formula; space group; theory; remark; result; expt.
rhombohedral OsTlO3; R-3, rhombohedral; SevenNet-l3i5 (machine-learned potential); -; "elastic constant C44 7.42 GPa; Poisson's ratio (Hill average) 0.321; longitudinal speed of sound in a polycrystal 2.458 km/s; transverse speed of sound in a polycrystal 1.262 km/s; elastic Debye temperature 160.0 K"; -
rhombohedral Mg3ZrCu4; R-3m, rhombohedral; MACE-MPA-0 (machine-learned potential); -; "elastic constant C44 26.49 GPa; Poisson's ratio (Hill average) 0.308; longitudinal speed of sound in a polycrystal 4.687 km/s; transverse speed of sound in a polycrystal 2.469 km/s; elastic Debye temperature 325.4 K"; -
wurtzite GaAs; -; r²SCAN; -; "elastic constant C44 38.72 GPa; Poisson's ratio (Hill average) 0.232; longitudinal speed of sound in a polycrystal 5.046 km/s; transverse speed of sound in a polycrystal 2.982 km/s; elastic Debye temperature 347.0 K"; "GaAs (F-43m): Poisson's ratio 0.24, longitudinal speed of sound 5.24 km/s, transverse speed of sound 3.35 km/s (single crystal, 300 K, piezoelectrically active shear mode); GaAs (zincblende, F-43m): Debye temperature 345 K (0 K, from elastic constants)"
tetragonal Ta2Ru3IrAl2; P4mm, tetragonal; PET-OMAD-S (machine-learned potential); -; "elastic constant C44 121.6 GPa; Poisson's ratio (Hill average) 0.322; longitudinal speed of sound in a polycrystal 5.234 km/s; transverse speed of sound in a polycrystal 2.681 km/s; elastic Debye temperature 367.1 K"; -
hexagonal Sc4InSnC2; P-6m2, hexagonal; SevenNet-0 (machine-learned potential); -; "elastic constant C44 27.89 GPa; Poisson's ratio (Hill average) 0.338; longitudinal speed of sound in a polycrystal 5.245 km/s; transverse speed of sound in a polycrystal 2.595 km/s; elastic Debye temperature 326.9 K"; -
trigonal KAgRuCl6; P312, trigonal; MACE-MPA-0 (machine-learned potential); -; "elastic constant C44 4.26 GPa; Poisson's ratio (Hill average) 0.354"; -
rhombohedral CoAuSn4; R-3m, rhombohedral; SevenNet-0 (machine-learned potential); -; "elastic constant C44 18.68 GPa; Poisson's ratio (Hill average) 0.408; longitudinal speed of sound in a polycrystal 3.206 km/s; transverse speed of sound in a polycrystal 1.263 km/s; elastic Debye temperature 150.1 K"; -
tetragonal Mg2Sc3Zr; P4/mmm, tetragonal; PET-MAD-S 1.6 (machine-learned potential); -; "elastic constant C44 45.51 GPa; Poisson's ratio (Hill average) 0.304; longitudinal speed of sound in a polycrystal 5.095 km/s; transverse speed of sound in a polycrystal 2.705 km/s; elastic Debye temperature 312.6 K"; -
TiW4Si10; I4/mmm; PET-OMat-S (machine-learned potential); -; "elastic constant C44 164.8 GPa; Poisson's ratio (Hill average) 0.202"; -
trigonal LiRhS2; P-3m1, trigonal; PET-OMat-S (machine-learned potential); -; "elastic constant C44 30.51 GPa; Poisson's ratio (Hill average) 0.274; longitudinal speed of sound in a polycrystal 5.287 km/s; transverse speed of sound in a polycrystal 2.952 km/s; elastic Debye temperature 389.3 K"; -
tetragonal Ta3NbRu4; P4/mmm, tetragonal; MACE-MPA-0 (machine-learned potential); -; "elastic constant C44 43.91 GPa; Poisson's ratio (Hill average) 0.357"; -
PdNi2; P-3m1; PET-OMat-S (machine-learned potential); -; "elastic constant C44 61.59 GPa; Poisson's ratio (Hill average) 0.330; longitudinal speed of sound in a polycrystal 5.332 km/s; transverse speed of sound in a polycrystal 2.684 km/s; elastic Debye temperature 386.4 K"; -
tetragonal TiBi4; P4/mcc, tetragonal; PET-OMat-S (machine-learned potential); doubtful: it relaxed to a cell whose proportions differ from the given one's by over 8%; "elastic constant C44 12.25 GPa; Poisson's ratio (Hill average) 0.329; longitudinal speed of sound in a polycrystal 2.231 km/s; transverse speed of sound in a polycrystal 1.125 km/s; elastic Debye temperature 119.8 K"; -
tetragonal YSc2N3; P4/nmm, tetragonal; MACE-MPA-0 (machine-learned potential); -; "elastic constant C44 153.7 GPa; Poisson's ratio (Hill average) 0.185; longitudinal speed of sound in a polycrystal 8.843 km/s; transverse speed of sound in a polycrystal 5.498 km/s; elastic Debye temperature 772.6 K"; -
hexagonal Y3PtIn3Sn2; P-62m, hexagonal; MACE-MPA-0 (machine-learned potential); -; "elastic constant C44 37.31 GPa; Poisson's ratio (Hill average) 0.327; longitudinal speed of sound in a polycrystal 3.657 km/s; transverse speed of sound in a polycrystal 1.856 km/s; elastic Debye temperature 212.5 K"; -
trigonal K3H2F; P-3m1, trigonal; SevenNet-0 (machine-learned potential); -; "elastic constant C44 12.28 GPa; Poisson's ratio (Hill average) 0.300; longitudinal speed of sound in a polycrystal 4.717 km/s; transverse speed of sound in a polycrystal 2.523 km/s; elastic Debye temperature 300.2 K"; -
hexagonal FrScSe2; P63/mmc, hexagonal; PET-MAD-S 1.6 (machine-learned potential); -; "elastic constant C44 17.96 GPa; Poisson's ratio (Hill average) 0.260; longitudinal speed of sound in a polycrystal 3.460 km/s; transverse speed of sound in a polycrystal 1.970 km/s; elastic Debye temperature 208.9 K"; -
tetragonal Pt4Ag5; I4/mmm, tetragonal; EAM (force field); -; "elastic constant C44 69.65 GPa; Poisson's ratio (Hill average) 0.364; longitudinal speed of sound in a polycrystal 3.699 km/s; transverse speed of sound in a polycrystal 1.711 km/s; elastic Debye temperature 229.7 K"; -
trigonal RbAu3Se2; P-3m1, trigonal; PET-OMat-S+D3(BJ) (machine-learned potential); doubtful: it relaxed to a cell whose proportions differ from the given one's by over 8%; "elastic constant C44 14.09 GPa; Poisson's ratio (Hill average) 0.304; longitudinal speed of sound in a polycrystal 1.862 km/s; transverse speed of sound in a polycrystal 0.988 km/s; elastic Debye temperature 108.8 K"; -
rhombohedral Co4Cu3; R-3m, rhombohedral; PET-OMat-S (machine-learned potential); -; "elastic constant C44 59.04 GPa; Poisson's ratio (Hill average) 0.313; longitudinal speed of sound in a polycrystal 5.441 km/s; transverse speed of sound in a polycrystal 2.838 km/s; elastic Debye temperature 421.9 K"; -
AuPd2InSn2; P-3m1; PET-MAD-S 1.6 (machine-learned potential); -; "elastic constant C44 2.30 GPa; Poisson's ratio (Hill average) 0.445"; -